compound, space group, functional, bulk modulus [GPa]
Y2PtAl3, R-3m, r2SCAN meta-GGA, 105
Zr6AlAs2, P-62m, r2SCAN meta-GGA, 124
Ti3GeO, Cmcm, r2SCAN meta-GGA, 176
CrNiAs, P-62m, r2SCAN meta-GGA, 138
RhPdSn2, Pmc21, r2SCAN meta-GGA, 116
CuAuO2, C2/m, r2SCAN meta-GGA, 77
MgPd4Zn, C2/m, r2SCAN meta-GGA, 144
Ca3La, P4/nmm, r2SCAN meta-GGA, 19
Sc2Se3, R-3c, r2SCAN meta-GGA, 72
CrPd9Sb2, P4/mmm, r2SCAN meta-GGA, 162
ScMg2Pt9, P4/mmm, r2SCAN meta-GGA, 210
Pd2PtSn, P4/mmm, r2SCAN meta-GGA, 184
Sc3Rh4Ga2, P-3m1, r2SCAN meta-GGA, 142
calcium tetrafluoroborate, C2/m, r2SCAN meta-GGA, 12
LaMg3Ag2, P6/mmm, r2SCAN meta-GGA, 53
Zr10Si3Sb3, P-62m, r2SCAN meta-GGA, 121
Ag2ZnGaS4, I-4, r2SCAN meta-GGA, 69
FeAuO4, I41md, r2SCAN+U, 205
silicon monophosphide, P-3m1, r2SCAN+rVV10, 40
LaMoN2, P4/mmm, r2SCAN meta-GGA, 191
ScTi2N, Cmmm, r2SCAN meta-GGA, 126
La2AgZn4Ge3, P-4m2, r2SCAN meta-GGA, 83
Ti3VC2As2, P3m1, r2SCAN meta-GGA, 189
BaIr2GaAs, I4mm, r2SCAN meta-GGA, 77
La2Zn3Ge, Pmm2, r2SCAN meta-GGA, 66
Co4RuAl5, P4/mmm, r2SCAN meta-GGA, 179
MgZrRh2, Fm-3m, r2SCAN meta-GGA, 163
Zr2Co2Al, Immm, r2SCAN meta-GGA, 140
Ca8Pt2Au3, Cmmm, r2SCAN meta-GGA, 45
CaAuInGa, Cmc21, r2SCAN meta-GGA, 68
CaLa2Pd3, P4/mmm, r2SCAN meta-GGA, 64
Ti4Sb2AsP, P-3m1, r2SCAN meta-GGA, 117